DFT results

When B2 Co1 Ir1 Sc1 in I-4m2 is calculated with r2SCAN+SOC, the density of states within about 0.2 eV of the Fermi level is 0.421 states/eV per atom.

We ran GGA-PBEsol on CrRh6Ag in P4/mmm and found that its density of states within about 0.2 eV of the Fermi level is 1.057 states/eV per atom, its spin polarisation near the Fermi level is 12.29 %, its shear modulus (Hill average) is 134.1 GPa, its Young's modulus (Hill average) is 342.6 GPa, its elastic constant C11 is 384.8 GPa and its elastic constant C12 is 206.8 GPa.